With r²SCAN, we obtain for ordered Sn₀.₅Si₀.₅O₂ (space group I4̄, #82) an E_form of -2.24 eV/atom.